Simulation summary

When BaSn<sub>2</sub>O<sub>3</sub> in Cmcm, #63 is calculated with r²SCAN, the occupation n_5p per Ba atom is 5.9, the occupied Ba 5p band center relative to the valence band maximum is -12.35 eV, the occupation n_5s per Sn atom is 1.4, the occupied Sn 5s band center relative to the valence band maximum is -5.11 eV, the occupation n_5p per Sn atom is 1.4 and the occupied Sn 5p band center relative to the valence band maximum is -3.18 eV. We ran r²SCAN on NbAs in P-6m2 and found that its reflectance trough wavelength is 460 nm and its reflectance at the dip is 44 %. We ran r²SCAN on BaPd<sub>5</sub>Ag<sub>7</sub> in Imm2, #44 and found that its volume per atom is 18.4 Å³ per atom. We ran r²SCAN+rVV10 on TlZnInI4 in P21/m and found that its calculated smallest direct gap is 2.73 eV and its calculated energy gap including spin-orbit interaction is 2.45 eV.